{"formula": "the reaction N2H4* → 2 NH2* on Ru(10-15) precovered with 1.8 PhEt per nm²", "case": "1.69 nm² cell, PhEt: ethylbenzene", "xc": "harmonic transition-state theory on optB88-vdW//rev-vdW-DF2", "remark": "the same calculation in rev-vdW-DF2 missed its lab check on clean surfaces' barriers; any barrier to entering the layer is left out", "log10 of the reactive sticking coefficient at 300 °C, neglecting site blocking by the layer": 0.0}
{"formula": "HCOOH* → HCO* + OH* on rhodium(211) with a preadsorbed acac layer of 1.7 acac per nm²", "case": "1.78 nm² cell, acac: acetylacetonate", "xc": "harmonic transition-state theory on r2SCAN+rVV10//rev-vdW-DF2", "remark": "the same calculation in rev-vdW-DF2 missed its lab check on clean surfaces' barriers; any barrier to entering the layer is left out; the slab's lower magnetic state isn't used", "log10 of the reactive sticking coefficient at 300 °C, neglecting site blocking by the layer": 0.0}
{"formula": "dissociation of adsorbed CH3CH(CH3)OH into adsorbed CH3CH(CH3)O and H on C6H6-precovered Mo(110) (1.7 C6H6 per nm²)", "case": "1.75 nm² surface supercell", "xc": "harmonic transition-state theory on r2SCAN+rVV10//rev-vdW-DF2", "remark": "the same calculation in rev-vdW-DF2 missed its lab check on clean surfaces' barriers; any barrier to entering the layer is left out; may be too fast, as any rise to the separated fragments isn't counted", "log10 of the reactive sticking coefficient at 300 °C, neglecting site blocking by the layer": 0.0}
{"formula": "dissociation of adsorbed CH3OH into adsorbed CH3O and H on CH2CHCH2-precovered Ir(111) (2.9 CH2CHCH2 per nm²)", "case": "1.03 nm² surface supercell", "xc": "harmonic transition-state theory on rev-vdW-DF2", "remark": "this method missed its lab check on clean surfaces' barriers; any barrier to entering the layer is left out", "log10 of the reactive sticking coefficient at 300 °C, neglecting site blocking by the layer": -3.1}